First-principles data

Q: What does r2SCAN give for a 2D form of AmOI?
A: The largest spin moment on one atom is 5.442 μB.

Q: What does PBEsol give for Cu₂GaAlS₄ (space group I4̄, #82) (under uniaxial strain of +1.5% in the [110] direction)?
A: The mean electron effective mass is 0.18 m_e.

Task: estimate the HSE06 result for MoRh (space group Amm2, #38).
Answer: density of states within about 0.4 eV of the Fermi level 0.531 states/eV per atom

Task: estimate the r2SCAN result for ordered In₀.₇₅Ga₀.₂₅Sb (space group I4̄2m, #121).
Answer: volume 34 Å³/atom

Q: What does r2SCAN give for CsLaO₂ (space group R3̄m, #166) (remark: doubtful: it includes the strain energy of another functional's geometry)?
A: The formation energy is -2.8 eV/atom.

Task: estimate the HSE06 result for BeHgGe₂P₄ (space group I4̄, #82).
Answer: theoretical smallest direct gap 1.894 eV

Task: estimate the HSEsol result for Pt₅Zn (space group P4/mmm, #123).
Answer: lowest optical phonon at the zone centre (negative if imaginary) 49.97 cm⁻¹

Q: What does TM give for PtTa₂S₂Se₄ (space group P3m1, #156)?
A: The theoretical band gap is 0.0 eV.